Rb3AsO4 (rubidium arsenate) in Pnma / r²SCAN+rVV10 / formation energy from the elements -1.9 eV per atom; vs experiment: Rb3AsO4 (phase not stated): formation enthalpy -1669 kJ/mol (single crystal, 298.15 K)
zirconium niobium aluminum boride (Zr3Nb2Al3B) in P63/mcm / a learned potential, Reuss's bound at 300 K, on a structure that the potential relaxed and DFT didn't / MLFF Reuss bound on the bulk modulus at T = 300 K 132.2 GPa
lithium nickel ruthenium silicide (Li2NiRu3Si2) in P-4m2, wavelength: 633, thickness: 10 / r²SCAN / chroma C* 14 / fraction of incident solar radiation absorbed by a flat surface 31 % / visible light transmittance of a film 10 nm thick 40 % / energy width of the hyperbolic regime 0.00 eV / reflectivity difference ΔR between polarisations at λ = 633 nm 1 points
tetragonal zirconium dihydride / PBEsol, harmonic / PBEsol frequency of the lowest zone-center optical mode (imaginary given as negative) 1067 cm^-1 / highest zone-centre vibrational frequency in PBEsol neglecting LO–TO splitting 1301 cm^-1 / PBEsol frequency of the softest cell-doubling mode (negative values denote imaginary modes) 116 cm^-1 / largest imaginary phonon frequency from PBEsol (shown as negative, 0 if none) 0 cm^-1 / upper edge of the PBEsol phonon spectrum 1322 cm^-1 / average phonon wavenumber in GGA-PBEsol 849 cm^-1